Simulation summary

H interstitial (H_i) near the interface, nitrided SiO2 on 4H-SiC polar faces, 1.5 Å into the amorphous SiO2 from interface 1, the Si face, (0001), of 4H-SiC against nitrided SiO2, bonded to 1 C at charge +2, bonded to 1 C at charge -1
functional: HSE
remark: one site in one model
net spin moment, q = +2: 1 μ_B
shortest interatomic distance from the H atom to a bonded neighbour, C, charge state +2: 1.086 angstrom
IAO partial charge on H (charge state +2): 0.21 e
maximum Hirshfeld spin moment on a single atom (C), charge state +2: 0.68 μ_B

near-interfacial V_O in model 2 of an amorphous SiO2/InGaZnO4 bilayer, both layers amorphous, 2.1 Å into the amorphous InGaZnO4 from interface 2, at a site bonded to 1 Ga + 2 In + 1 Zn
functional: HSE
remark: one site in one model
net spin moment, q = 0: 0.00 μ_B
closest Ga···Zn approach across the vacancy at charge state 0: 2.94 angstrom